First-principles data

Formula & Symmetry & System & Method & Remark & Result \\
\hline
Al$_8$N$_7$P & Cm & neutral Al vacancy defect (site 2 of 8), 32 atoms per supercell & r²SCAN+D4 & - & theoretical energy separation between the highest filled and lowest empty states 0.000 eV \\
Sb6Se4Te5 & C2/m & - & DFT-LDA & - & theoretical energy separation between the highest filled and lowest empty states 0.000 eV \\
Sn$_3$Ge$_5$Si$_4$ & Cm & C replacing Ge (site 5 of 5), substitution level 1/15 & vdW-DF2 & - & theoretical energy separation between the highest filled and lowest empty states 0.047 eV \\
TiCl$_3$ & C2/c & - & HISS & - & theoretical energy separation between the highest filled and lowest empty states 3.259 eV; highest spin magnetic moment among all atomic sites 0.869 μB \\
H$_4$CoO$_2$Br$_2$ & C2/m & neutral O self-interstitial, 27 atoms per supercell & SOGGA11-X & - & theoretical energy separation between the highest filled and lowest empty states 6.501 eV; total spin magnetic moment of the cell 9 μB; highest spin magnetic moment among all atomic sites 2.727 μB \\
Li$_3$AlGa$_2$O$_6$ & C2/m & Ni replacing Li (site 2 of 2), substitution level 1/12 & hybrid DFT (HSE06) & - & theoretical energy separation between the highest filled and lowest empty states 1.975 eV; total spin magnetic moment of the cell 1 μB; highest spin magnetic moment among all atomic sites 0.943 μB \\
K$_6$CuSi$_2$O$_8$ & P$\bar{1}$ & P replacing O (site 4 of 4), substitution level 1/16 & DFT (PBEsol) & doubtful: two programs disagree under PBEsol & theoretical energy separation between the highest filled and lowest empty states 0.132 eV \\
W2S2SeTe & P3m1 & neutral S vacancy (site 2 of 4), 36-atom cell & OFR2 & - & theoretical energy separation between the highest filled and lowest empty states 0.026 eV \\
LiBH$_4$ & Ama2 & neutral Li vacancy defect, 48 atoms per supercell & DFT-LDA & - & theoretical energy separation between the highest filled and lowest empty states 0.000 eV \\
Hg5ZnTe6 & P3m1 & Ag substituting for Hg (site 3 of 5), 1 in 15 & hybrid DFT (HSE06) & - & theoretical energy separation between the highest filled and lowest empty states 0.000 eV \\
Ga$_{19}$Pb$_2$N$_9$P$_{12}$ & P1 & large pair separation & hybrid DFT (HSE06) & - & theoretical energy separation between the highest filled and lowest empty states 0.000 eV \\
Mg3Pb5S7Se & Cm & neutral S vacancy (site 4 of 7), 48-atom cell & DFT (PBEsol) & - & theoretical energy separation between the highest filled and lowest empty states 0.000 eV \\
CsFeI$_4$ & P2$_1$/c & S replacing I (site 4 of 4), substitution level 1/16 & DFT (PBEsol) & not the ground state & theoretical energy separation between the highest filled and lowest empty states 0.115 eV; theoretical largest energy gap near the Fermi level 0.225 eV \\
W2Mo2S5Te3 & P3m1 & neutral Te vacancy (site 2 of 3), 48-atom cell & DFT (PBEsol) & - & theoretical energy separation between the highest filled and lowest empty states 0.000 eV \\
chalcopyrite AgAlS$_2$ & I$\bar{4}$2d & Bi replacing Ag, substitution level 1/8 & DD-r²SCANH & - & theoretical energy separation between the highest filled and lowest empty states 1.815 eV \\
NaCr$_3$O$_8$ & C2/m & P replacing O (site 3 of 3), substitution level 1/24 & DFT (PBEsol) & - & theoretical energy separation between the highest filled and lowest empty states 0.078 eV \\